First-principles data

[DFT-HSE06] BaCu2O3(001) (space group No. 65), a half-occupied layer of Ba termination above Cu2O3, from the bulk band edges: conduction band minimum below the vacuum level = -0.23 eV
[DFT-HSE06] AlTiNbO6(100) (space group No. 102), 3 O termination above AlTiNb, from the bulk band edges: conduction band minimum below the vacuum level = 5.15 eV